Simulation summary

compound & symmetry & system & functional & surface energy per unit area [J m⁻²] \\
\hline
Hf22TaNbO24N16 & Pm & (010) surface & DFT (r2SCAN) & 1.31 \\
orthorhombic RbKTa$_{2}$Te$_{2}$O$_{12}$ & Imm2, #44 & (011) surface plane & DFT (r2SCAN) & 0.96 \\
Sc2CrZrGe4Se12 & C2 & (100) surface & r²SCAN+rVV10 & 0.34 \\
rhombohedral LiRhAl$_{2}$ & R$\bar{3}$m, #166 & (0001) surface plane & DFT (r2SCAN) & 0.89 \\
cubic Fe$_{5}$Al$_{8}$ & I$\bar{4}$3m, #217 & (111) surface plane & DFT (r2SCAN) & 1.77 \\
monoclinic Ti$_{3}$BN & P2$_{1}$/m, #11 & (10$\bar{4}$) surface plane & DFT (r2SCAN) & 2.60 \\
SnSb2Te4 & R-3m & (0001) surface & DFT (r2SCAN) & 0.04 \\
tetragonal Sc$_{2}$TiAl$_{6}$ & I4$_{1}$/amd, #141 & (102) surface plane & DFT (r2SCAN) & 1.50 \\